Calculations on Br2 on clean Co(0001) (coverage 1.19 per nm², reacted: split into 2 × Br (on Co), 1 Br-Br bond opened) with r2SCAN+rVV10 yield a length of the shortest adsorbate-to-surface Br-Co bond of 2.46 Å.
With r2SCAN+rVV10, we obtain for atomic Br adsorbed on bare CoSi2(111), ending in a Si-Co-Si trilayer (coverage 0.91 per nm²) a length of the shortest adsorbate-to-surface Br-Co bond of 2.51 Å and a length of the shortest adsorbate-to-surface Br-Si bond of 2.35 Å.